Calculated properties

We ran PET-OMAD-S (machine-learned potential) on ordered Ba0.5Ca0.5TiO3 (Amm2, no. 38) (biaxially strained by -1% in the (001) plane) and found that its elastic strain energy is 2.634 meV per atom and its average in-plane stress (tensile positive) is -3.551 GPa.
We ran PET-OMat-S (machine-learned potential) on FeMnNiPt (Pmmm, no. 47) (biaxially strained by -1.2% in the (001) plane) and found that its elastic strain energy is 3.566 meV per atom and its average in-plane stress (tensile positive) is -4.518 GPa.
We ran SevenNet-0 (machine-learned potential) on titanium dioxide-B (uniaxially strained by +3.6% along [010]) and found that its elastic strain energy is 9.478 meV per atom and its uniaxial stress (+ tensile, − compressive) is 6.894 GPa.
When ordered FeGe0.25Si0.75 (R3, no. 146) (biaxially strained by +3% in the (0001) plane) is calculated with PBEsol, the elastic strain energy is 26.92 meV per atom and the average in-plane stress (tensile positive) is 12.30 GPa.
When B2Fe2NiPd (Cm, no. 8) (+4.5% shear, axes [100] and [010]) is calculated with PET-OMat-S (machine-learned potential), the elastic strain energy is 4.133 meV per atom and the shear stress is 3.034 GPa.
When brownmillerite In2O5Sr2 (Ima2, no. 46) (uniaxially strained by -3% along [001]) is calculated with PBE, the elastic strain energy is 5.673 meV per atom and the uniaxial stress (+ tensile, − compressive) is -3.623 GPa.
When Al5N6Sc (C2/m, no. 12) (uniaxially strained by +2% along [010]) is calculated with PET-OMat-S+D3(BJ) (machine-learned potential), the elastic strain energy is 4.919 meV per atom and the uniaxial stress (+ tensile, − compressive) is 8.881 GPa.
We ran LDA on GeS4Sb2 (R3m, no. 160) ((0001) plane strained biaxially by +1.5%, remaining dimensions unchanged) and found that its elastic strain energy is 4.462 meV per atom and its average in-plane stress (tensile positive) is 2.098 GPa.
When AlAs2In2Sb (Imm2, no. 44) (uniaxially strained by +2.4% along [001]) is calculated with r2SCAN+rVV10, the elastic strain energy is 2.729 meV per atom and the uniaxial stress (+ tensile, − compressive) is 1.334 GPa.
We ran PET-MAD-S 1.6 (machine-learned potential) on ordered Sc0.8In0.2N (C2/m, no. 12) (biaxially strained by -1.6% in the (001) plane) and found that its elastic strain energy is 8.041 meV per atom and its average in-plane stress (tensile positive) is -7.227 GPa.
When O10Ta3V (Pm, no. 6) (biaxially strained by +1.5% in the (001) plane) is calculated with PET-MAD-S 1.6 (machine-learned potential), the elastic strain energy is 4.460 meV per atom and the average in-plane stress (tensile positive) is 3.427 GPa.
When CdHgZn3S5 (R3m) (-2.25% biaxial strain in the (11-20) plane) is calculated with SevenNet-0 (machine-learned potential), the elastic strain energy is 6.745 meV per atom and the average in-plane stress (tensile positive) is -2.083 GPa.
When AgSTeY (Pmm2, no. 25) ((001) plane strained biaxially by +2%, remaining dimensions unchanged) is calculated with PBEsol, the elastic strain energy is 6.911 meV per atom and the average in-plane stress (tensile positive) is 2.403 GPa.
When ordered HgS0.5Te0.5 (P-4m2, no. 115) (biaxially strained by +1% in the (001) plane) is calculated with PBEsol, the elastic strain energy is 0.768 meV per atom and the average in-plane stress (tensile positive) is 0.411 GPa.
We ran non-SCC DFTB (tight binding) on alpha-cristobalite silica (biaxially strained by +3.6% in the (001) plane) and found that its elastic strain energy is 7.599 meV per atom and its average in-plane stress (tensile positive) is 2.387 GPa.
We ran SevenNet-l3i5 (machine-learned potential) on O8Ru3Ti (P2/m, no. 10) (biaxially strained by -3% in the (001) plane) and found that its elastic strain energy is 11.50 meV per atom and its average in-plane stress (tensile positive) is -5.101 GPa.
When ordered Hf0.5Zr0.5GeO4 (I-4, no. 82) (uniaxially strained by -0.5% along [110]) is calculated with MACE-MPA-0 (machine-learned potential), the elastic strain energy is 0.238 meV per atom and the uniaxial stress (+ tensile, − compressive) is -1.373 GPa.
We ran MACE-MPA-0 (machine-learned potential) on wurtzite gallium arsenide (P63mc, no. 186) (biaxially strained by +2% in the (10-10) plane) and found that its elastic strain energy is 7.056 meV per atom and its average in-plane stress (tensile positive) is 2.300 GPa.
When cubic zirconium oxysulfide (biaxially strained by +2.25% in the (001) plane) is calculated with PET-OMAD-S (machine-learned potential), the elastic strain energy is 9.604 meV per atom and the average in-plane stress (tensile positive) is 4.458 GPa.
We ran PET-OMAD-S (machine-learned potential) on Ni3PtSi4 (Pm, no. 6) (uniaxial [001] strain of +2.4%, laterally clamped) and found that its elastic strain energy is 5.150 meV per atom and its uniaxial stress (+ tensile, − compressive) is 5.336 GPa.
When CdZnV2O7 (C2) (+0.75% biaxial strain in the (001) plane) is calculated with LDA, the elastic strain energy is 0.284 meV per atom and the average in-plane stress (tensile positive) is 0.722 GPa.
We ran LAK on Ba2O6SnZr (P4/mmm, no. 123) (biaxially strained by +2.4% in the (110) plane) and found that its elastic strain energy is 14.93 meV per atom and its average in-plane stress (tensile positive) is 6.849 GPa.
We ran WC on In2GaAl2P5 (Cm) (-1% biaxial strain in the (010) plane) and found that its elastic strain energy is 2.138 meV per atom and its average in-plane stress (tensile positive) is -1.533 GPa.
We ran SevenNet-l3i5 (machine-learned potential) on As2S2Sc2Zr (Pmmm, no. 47) (biaxially strained by +1.5% in the (010) plane) and found that its elastic strain energy is 5.492 meV per atom and its average in-plane stress (tensile positive) is 2.636 GPa.